Calculated properties

formula, space group, case, method, remark, result
ordered VSn₀.₅Ge₀.₅H, Pmm2, -, PW91, -, DOS within ~0.2 eV of E_F 0.511 states/eV per atom
ordered CuCl₀.₅Br₀.₅, P3m1, +1.6% biaxial strain in the (0001) plane, GFN1-xTB (tight binding), -, average electron effective mass 0.39 m_e
In3GaTe4, -, "sheet, +4.5% biaxial strain in its plane", TPSS, -, CBM depth below vacuum 4.58 eV
Mn6AlBSb, P-6, spins ferromagnetic, PBE, -, volume per atom 12.6 Å³/atom
InScN2, C2/m, -, PBE, doubtful, hole effective mass (harmonic mean over directions) 0.629 m_e
α-Ti, P63/mmc, -, PBEsol, without LO-TO splitting, ω_max(Γ) 197 cm⁻¹
Mn2 Sb1, P4/nmm, no spin, PBE, doubtful: it includes the strain energy of another functional's geometry, energy referenced to the solution from a ferromagnetic initial guess 74.13 meV per Mn atom
SnGe4Si, C2, -, mBJ, -, average electron effective mass 0.11 m_e